[r2SCAN+rVV10] triclinic C18H16CuNa2O16 (space group P-1, #2): pressure derivative of the band gap = 2.2 meV/GPa, calculated dE_g/d ln V = -0.05 eV, K = 23.9 GPa
[r2SCAN] triclinic IrNbTi3 (space group P-1, #2): ε_2^inter(0.5 eV) = 105, ε_2^inter(0.75 eV) = 63, ε_2^inter(1 eV) = 45, ε_2^inter(1.25 eV) = 37, ε_2^inter(1.5 eV) = 35, ε_2^inter(2 eV) = 27